{"formula": "hydrogen interstitial (H_i) in the vicinity of the SiO2–4H-SiC(11-20) interface", "case": "interface 1, site 1.5 Å inside 4H-SiC, bonding (1C, 1Si) at +1 and 2Si at -1", "xc": "r2SCAN meta-GGA", "remark": "one site in one model; shallow levels aren't counted", "lowest-formation-energy charge state with the Fermi level at the valence band edge of 4H-SiC [e]": 1, "stable charge state for EF at the 4H-SiC conduction band minimum [e]": -1}